{"compound": "one Re atom on a freestanding ML h-BN membrane with a tetra-vacancy (N site and its three nearest-neighbour sites empty)", "system": "at its landing site", "method": "r2SCAN+rVV10", "Re Bader charge [e]": 1.82, "μ_Re (Hirshfeld) [μB]": 2.45, "total spin moment M_tot [μB]": 1, "minimum Re–N distance [Å]": 2.02, "minimum Re–B distance [Å]": 2.54}
{"compound": "one Re atom on free-standing graphene with a four-atom vacancy (one C plus its three nearest neighbours removed) whose 6 rim atoms each carry one H", "system": "at its landing site", "method": "r2SCAN+rVV10", "Re Bader charge [e]": 0.65, "μ_Re (Hirshfeld) [μB]": 1.88, "total spin moment M_tot [μB]": 3, "minimum Re–C distance [Å]": 2.05}
{"compound": "Cu", "space_group": "#225", "system": "(111) cleavage through a layer of substitutional Re on Cu sites, 1 Re per 4 primitive in-plane unit cells (planar density 4.52 × 10¹⁴ cm⁻²), electrically neutral cell, cleaved between layers initially 2.06 Å apart, Re on the relaxed fracture surface", "method": "r²SCAN", "net Bader charge of rhenium [e]": -0.01, "minimum Re-Cu distance [Å]": 2.527, "height h_Re above the highest host surface atom [Å]": -0.04}
{"compound": "an extra Re atom in amorphous W2N", "system": "relaxed from the largest voids, mean over sites", "method": "r²SCAN", "remark": "a learned potential made the glass", "q_Bader(Re) at the lowest-barrier saddle point [e]": 0.30, "QTAIM atomic volume of Re at the saddle point of the hop with the smallest migration barrier [Å³]": 16.3, "magnetic moment of Re at the saddle point of the lowest-barrier hop [μB]": 0.0, "nearest-neighbour distance of Re at the saddle point of the lowest-barrier hop [Å]": 2.02}
{"compound": "one Re atom on free-standing monolayer 1T-PtSe2 with one Se vacancy in the upper face", "system": "where it lands from below", "method": "r2SCAN+rVV10", "Re Bader charge [e]": 0.93, "μ_Re (Hirshfeld) [μB]": 1.06, "total spin moment M_tot [μB]": 1, "minimum Re–Pt distance [Å]": 2.38, "minimum Re–Se distance [Å]": 2.46}
{"compound": "lone rhenium atom on a free-standing one-layer 1H-MoS₂ membrane with a top-side S vacancy dimer", "system": "where the adatom comes to rest after approaching the upper face", "method": "r2SCAN+rVV10", "Re Bader charge [e]": 0.19, "μ_Re (Hirshfeld) [μB]": 0.91, "total spin moment M_tot [μB]": 1, "minimum Re–Mo distance [Å]": 2.34, "minimum Re–S distance [Å]": 2.40}